First-principles data

compound, case, theory, remark, "lg(A/s⁻¹) for the forward reaction of the adsorbed reactant, T = 250 °C", "log k (base 10, k in s⁻¹) for the surface reaction from the adsorbed state at 250 °C"
bare W(110) slab, "reaction [C4H9S]* + HfCp(NMe2)3 → NMe2* + [C4H9S]Hf(C5H5)(NMe2)2 (HfCp(NMe2)3 = (cyclopentadienyl)tris(dimethylamido)hafnium) at a full inhibitor layer of butanethiol (bound by BuSH → C4H9S* + ½ H2; 6.1 per nm²), less one molecule per cell,, cell footprint 1.48 nm², gas pressure set to 10 Pa", transition-state theory on r2SCAN+rVV10, "not checked against measurements; from a constrained structure, not a true saddle; the reference layer relaxed to a lower form; with estimated vibrations", 8.2, -63.0
O-terminated TiN(111) with 1 ML O on the sites of the next N layer and H on 1/3 of the O atoms, "reaction O-H* + Ru(PhEt)(Et-chd) → O-Ru(PhEt)(Et-chd·H)* (Ru(PhEt)(Et-chd) = (1-ethyl-1,4-cyclohexadiene)(ethylbenzene)ruthenium), cell footprint 0.93 nm², gas pressure set to 10 Pa", transition-state theory on r2SCAN+rVV10, this method missed its lab check on sticking probabilities; a higher saddle may lie on the way; crowded by its periodic images; with estimated vibrations, 10.5, -6.1
amorphous SiO2 with 4.1×10¹⁴ OH/cm², "reaction O-H* + RuCpEt(CO)2 → O-Ru(C5H5)(CO)2* + C2H6 (RuCpEt(CO)2 = dicarbonyl(cyclopentadienyl)(ethyl)ruthenium) at a full inhibitor layer of bis(dimethylamino)dimethylsilane (bound by SiMe2(NMe2)2 + H* → SiC4H12N* + C2H7N; 2.1 per nm²), cell footprint 1.45 nm², gas pressure set to 10 Pa", transition-state theory on r2SCAN+rVV10, "not checked against measurements; a structure isn't fully relaxed; from a constrained structure, not a true saddle; one patch of a glass that a learned potential made; the slab has a lower form; with estimated vibrations", 12.8, -20.4
a-Si3N4 with an areal density of 4.3 per nm² for NH2 and 4.3 per nm² for NH, "reaction [C7H5O2]* + Hf(NMe2)4 → NMe2* + [C7H5O2]Hf(NMe2)3 (Hf(NMe2)4 = tetrakis(dimethylamido)hafnium) at a full inhibitor layer of benzoic acid (bound by PhCOOH + NH2* → C7H5O2* + NH3; 4.3 per nm²), cell footprint 1.16 nm², gas pressure set to 10 Pa", transition-state theory on r2SCAN+rVV10, "not checked against measurements; from a constrained structure, not a true saddle; its edge-sharing tetrahedra may be unusually reactive; one patch of a glass that a learned potential made; the slab has a lower form; with estimated vibrations", 8.6, -84.0
bare Cu(111) slab, "reaction Hf(MeCp)2Me2 → Hf(MeCp)2Me* + Me* (Hf(MeCp)2Me2 = dimethylbis(methylcyclopentadienyl)hafnium) at a full inhibitor layer of aniline (bound by aniline → C6H6N* + ½ H2; 5.4 per nm²), cell footprint 1.48 nm², gas pressure set to 10 Pa", transition-state theory on r2SCAN+rVV10, "not checked against measurements; a higher saddle may lie on the way; a surface atom is drawn up, over an unknown barrier; from a constrained structure, not a true saddle; with estimated vibrations", 12.2, -18.1
bare Ru(0001), "reaction TiCl4 → TiCl3* + Cl* at a full inhibitor layer of acetic acid (bound by AcOH → C2H3O2* + ½ H2; 7.6 per nm²), less one molecule per cell,, 1.57 nm² cell, gas at 10 Pa", transition-state theory on r2SCAN+rVV10, "not checked against measurements; an inhibitor lifts off the surface, over an unknown barrier; from a constrained structure, not a true saddle; includes a rearrangement of the surface; the top may be a constrained point on the way into the layer; with estimated vibrations", 12.1, 8.4
amorphous HfO2 with 6.7×10¹⁴ OH/cm², "reaction O-[C3H9Si]* + ZrCl4 → O-ZrCl3* + [C3H9Si]Cl at a full inhibitor layer of (dimethylamino)trimethylsilane (bound by SiMe3(NMe2) + H* → SiC3H9* + C2H7N; 2.5 per nm²), cell footprint 1.19 nm², gas pressure set to 10 Pa", transition-state theory on r2SCAN+rVV10, not checked against measurements; one patch of a glass that a learned potential made; with estimated vibrations, 13.6, 1.1
OH-covered wurtzite CoO(0001) (5.7 bridging OH/nm²) as a model for the native oxide on Co, "reaction HfCl4 → HfCl3* + Cl* at a full inhibitor layer of butanethiol (bound by BuSH + OH* → C4H9S* + H2O; 5.7 per nm²), less one molecule per cell,, cell footprint 1.40 nm², gas pressure set to 10 Pa", transition-state theory on r2SCAN+rVV10, "not checked against measurements; from a constrained structure, not a true saddle; the top may be a constrained point on the way into the layer; the top of the way in, as none of the reaction's own was located; with estimated vibrations", 13.5, -1.8